According to SCAN, hexagonal Laves phase ScOs₂ has a ΔHf of -0.5 eV atom⁻¹.